GGA-PBEsol run on TiTaNbMo6 (Fmm2), (100) slab, t_film = 9.1 Å finished: vacuum work function = 4.66 eV
MS-B86bl run on Ca3InGa, (001) film, about 8 Å thick ({110} on the underlying tetragonal axes), with Ba for the outermost Ca finished: DOS near EF (about ±0.2 eV) = 0.754 states/eV per atom
r²SCAN run on FeNb2S6, ultrathin sheet finished: vacuum work function = 5.61 eV
rSCAN run on Ga5P3As2 (Imm2) finished: theoretical lowest direct bandgap = 1.627 eV [experimental value: GaP0.6As0.4 (alloy, F-43m): smallest direct gap 2.16 eV (polycrystal, 1e+17 carriers per cm³, 300 K, electroreflectance)]